Calculated properties

crystal & system & theory & remark & result \\
\hline
O vacancy with 2 added F atoms near the amorphous La$_2$O$_3$/amorphous SiO$_2$ interface & 0.5 Å into the amorphous La2O3 from interface 1 & r2SCAN & one site in one model; a nearby site is lower; a lower state of another sort isn't counted; a lower structure may be missing; not checked against measurements & total energy gain from adding 2 free F atoms, with the Fermi level at the top of the valence band of amorphous La$_2$O$_3$ 10.25 eV \\
V_O–2F complex near the Al$_2$O$_3$/Si(001) interface & 0.2 Å into the amorphous Al2O3 from interface 1, the upper (001) face of Si against Al2O3 & HSE06 & one site in one model; not checked against measurements & passivation energy gain relative to 2 free F atoms (positive = bound), for charge 0 both with and without the added atoms 9.38 eV; binding energy relative to 2 atomic F (positive if bound), E$_F$ = 0 at the Si VBM 9.38 eV; energy gained on binding 2 isolated fluorine atoms, Fermi level at mid-gap of Si 9.38 eV; binding energy vs. 2 free F atoms (bound if > 0), Fermi energy at the conduction-band minimum of Si 9.38 eV \\
a regular Ge-Ge bond with added 2 F near the interface of nitrided GeO2 on Ge(001) & 1.1 Å into the Ge from interface 2 & HISS & one site in one model; its rebonding leaves an atom further out short of a bond; includes a wider rearrangement of the stack; not checked against measurements & passivation energy gain relative to 2 free F atoms (positive = bound), for charge +1 both with and without the added atoms 7.11 eV \\
O vacancy with added 2 F near the interface of La-doped HfO2/SiO2 on Si(001) & 0.2 Å into the amorphous HfO2 from interface 2, the first interface of SiO2 with HfO2 & r2SCAN & one site in one model; not checked against measurements & passivation energy gain relative to 2 free F atoms (positive = bound), for charge 0 both with and without the added atoms 12.12 eV \\
regular Sn-Al bond with added 2 F near the interface of amorphous Al2O3 on SnO(001) & 0.7 Å into the SnO from interface 1 & HISS & one site in one model; not checked against measurements & passivation energy gain relative to 2 free F atoms (positive = bound), for charge 0 both with and without the added atoms 8.59 eV; E$_b$ relative to 2 isolated F atoms (E$_b$ > 0 if bound), E$_F$ at the valence band maximum of SnO 8.59 eV; binding energy of 2 F atoms with respect to free atoms, positive for bound, Fermi level at the middle of the SnO band gap 8.59 eV; binding energy relative to 2 atomic F (positive if bound), E$_F$ = E$_{VBM}$ + E$_g$ of SnO 8.59 eV \\